First-principles data

Tl<sub>2</sub>Mn<sub>2</sub>SnS<sub>6</sub> in C2/m, #12; DFT (r2SCAN); intraband plasma frequency 1.89 eV; rms Fermi velocity ⟨v_F²⟩^(1/2) 3.01 ×10⁵ m/s; resistivity–mean free path product (ρλ) 44.9 ×10⁻¹⁶ Ω m²; ħω_p,min 1.25 eV; Drude plasma energy (maximum over directions) 2.53 eV; ρλ product along the best axis 28.3 ×10⁻¹⁶ Ω m²
YNi<sub>3</sub>CuAl in P2/m, #10; DFT (r2SCAN); Y-site V<sub>zz</sub> 9.05 ×10²¹ V/m²; (V<sub>xx</sub> − V<sub>yy</sub>)/V<sub>zz</sub> at the Y site 0.26; Cu-site V<sub>zz</sub> 4.76 ×10²¹ V/m²; (V<sub>xx</sub> − V<sub>yy</sub>)/V<sub>zz</sub> at the Cu site 0.32; magnitude of the Cu quadrupole coupling constant 25.3 MHz; highest-frequency Cu NQR line 12.9 MHz
FeReF<sub>6</sub> in C2/m, #12; r2SCAN+U; Fe 3d orbital occupancy per atom 6.1; Fe 3d-band center vs. VBM (occupied states) -3.47 eV; Re 5d orbital occupancy per atom 4.3; Re 5d-band center vs. VBM (occupied states) -3.78 eV; F 2p orbital occupancy per atom 5.6; F 2p-band center vs. VBM (occupied states) -5.75 eV
CsAlMo<sub>2</sub>O<sub>8</sub> (cesium aluminum molybdate) in P-3m1, #164; DFT (r2SCAN); bulk modulus B 37 GPa
TiSb2 in C2/m; DFT (r2SCAN); Bader partial charge averaged over Ti sites 1.25 e; Bader partial charge averaged over Sb sites -0.63 e
PtCdSn in R-3m; DFT (r2SCAN); average volume per atom 21.8 Å³/atom
Ba<sub>2</sub>InBiP in P2<sub>1</sub>/m, #11; r2SCAN+rVV10; interband part of Im ε(ω) at a photon energy of 0.5 eV 2.8; interband part of Im ε(ω) at a photon energy of 0.75 eV 4.7; interband part of Im ε(ω) at a photon energy of 1 eV 5.4; interband part of Im ε(ω) at a photon energy of 1.25 eV 4.0; interband part of Im ε(ω) at a photon energy of 1.5 eV 9.0; interband part of Im ε(ω) at a photon energy of 2 eV 7.8
Sc6CrS8 in I4/mmm; DFT (r2SCAN); bulk modulus B 94 GPa
Ni<sub>9</sub>In<sub>2</sub>Sn in P4/mmm, #123; DFT (r2SCAN); density of states at the Fermi energy including spin-orbit interaction 0.75 per eV per atom
Nd<sub>6</sub>Mg<sub>23</sub>C in Fm-3m, #225; DFT (r2SCAN); bulk modulus B 42 GPa
LiTa<sub>3</sub>Ir<sub>4</sub>Sb<sub>4</sub> in I-42m, #121; r2SCAN shifted to the HSE06 gap; refractive index for 589 nm light polarised normal to the c axis 4.58; RI at 589 nm (along c) 4.71
BaLaPt<sub>2</sub>As<sub>2</sub> in P-3m1, #164; DFT (r2SCAN); Ba-site V<sub>zz</sub> -7.97 ×10²¹ V/m²; (V<sub>xx</sub> − V<sub>yy</sub>)/V<sub>zz</sub> at the Ba site 0.00; magnitude of the Ba quadrupole coupling constant 45.5 MHz; highest-frequency Ba NQR line 22.7 MHz; La-site V<sub>zz</sub> -1.94 ×10²¹ V/m²; (V<sub>xx</sub> − V<sub>yy</sub>)/V<sub>zz</sub> at the La site 0.00
Cs2Ga2As2O7 in Imm2; DFT (r2SCAN); average volume per atom 19.7 Å³/atom
Sc<sub>2</sub>Ni<sub>2</sub>In in Cmmm, #65; DFT (r2SCAN); partial DOS of Sc 3d states at E<sub>F</sub> per eV and Sc atom 0.56; partial DOS of Ni 3d states at E<sub>F</sub> per eV and Ni atom 0.42; partial DOS of In 5s states at E<sub>F</sub> per eV and In atom 0.035; partial DOS of In 5p states at E<sub>F</sub> per eV and In atom 0.45
C<sub>6</sub>H<sub>9</sub>AsO<sub>6</sub> (arsenic triacetate) in R3c, #161; r2SCAN+rVV10; K/G 2.77; P-wave velocity V<sub>P</sub> 3.06 km s⁻¹; transverse acoustic velocity 1.51 km s⁻¹; mean sound speed 1.70 km s⁻¹; Debye temperature T<sub>D</sub> 234 K; amorphous limit of the lattice thermal conductivity 0.73 W m⁻¹ K⁻¹
Ca<sub>3</sub>LaMg<sub>8</sub> in R3m, #160; DFT (r2SCAN); unscreened Drude plasma energy 3.17 eV; lowest bare plasma energy over all polarisations 3.06 eV; energy of the lowest plasmon mode 10.21 eV; quasi-static Q<sub>LSPR</sub> (−ε<sub>1</sub>/ε<sub>2</sub>) at 633 nm 1.7; percentage of solar radiation absorbed by an opaque slab 25 %; T<sub>vis</sub> of a 10 nm film 45 %
IrCu2Zn5 in I4/mmm; DFT (r2SCAN); CIELAB lightness L* 81; redness (a*) 5; b* 13; C* 14
NiAuBi2 in P-3m1; DFT (r2SCAN); Ni 3d orbital occupancy per atom 9.0; DOS-weighted average of E − E<sub>F</sub> over occupied Ni 3d states -1.63 eV; Au 5d orbital occupancy per atom 9.7; DOS-weighted average of E − E<sub>F</sub> over occupied Au 5d states -4.69 eV; Bi 6s orbital occupancy per atom 1.9; DOS-weighted average of E − E<sub>F</sub> over occupied Bi 6s states -11.02 eV
Zr<sub>4</sub>PdZn in I422, #97; DFT (r2SCAN); E<sub>form</sub> -0.33 eV per atom
Zr<sub>2</sub>RuB<sub>6</sub> in Pbam, #55; DFT (r2SCAN); DOS at the Fermi level 0.21 per eV per atom
Y<sub>2</sub>Ir<sub>4</sub>ZnSi<sub>3</sub> in P-4m2, #115; DFT (r2SCAN); E<sub>form</sub> -1.03 eV per atom
PdSBrCl in P-1; r2SCAN+rVV10; average electron effective mass 1.20 m0
monoclinic lithium zirconate; DFT (r2SCAN); m* of holes at 7° from the a-axis 1.8 m0; hole effective mass at 7° from the c* axis 2.5 m0; effective hole mass parallel to b 2.7 m0
ZnO (zinc oxide) in R3m, #160; r2SCAN with spin–orbit coupling; spin splitting ΔE<sub>VB</sub> 0.00 meV; conduction-band spin splitting 0.00 meV
Na<sub>3</sub>Cr<sub>2</sub>TiTe<sub>6</sub> in C2/m, #12; r2SCAN+rVV10; total magnetic moment per atom 0.58 μ_B/atom
KNiCl3 in P63/mmc; r2SCAN+U; E<sub>form</sub> -1.53 eV per atom
Mg3Rh3Sb in R-3m; DFT (r2SCAN); Bader volume averaged over Mg sites 5.9 Å³; Bader volume averaged over Rh sites 26.1 Å³; Bader volume averaged over Sb sites 23.5 Å³
CaY<sub>2</sub>AlN in P4/mmm, #123; DFT (r2SCAN); R(450 nm) 48 %; R(550 nm) 48 %; R(633 nm) 44 %; R(650 nm) 43 %
Cu3 Dy1 O8 Pb2 Sr2 in #123; hybrid DFT (HSE06) (remark: 4f levels left out); calculated smallest direct band-gap energy E<sub>g</sub>,dir 2.21 eV
YRhPd<sub>4</sub> in Cmmm, #65; DFT (r2SCAN); shear modulus G 62.7 GPa; E 166 GPa; Poisson's ratio 0.33; density ρ 9.80 g/cc; K 160 GPa; A<sub>U</sub> 0.24
NaCu<sub>2</sub>TaSe<sub>4</sub> in P-42m, #111; r2SCAN+rVV10; calculated smallest direct band-gap energy E<sub>g</sub>,dir 2.14 eV; calculated band-gap energy (incl. SOC) 1.72 eV
Sc<sub>4</sub>Rh<sub>2</sub>Pd<sub>3</sub> in P-3m1, #164; DFT (r2SCAN); bulk modulus B 133 GPa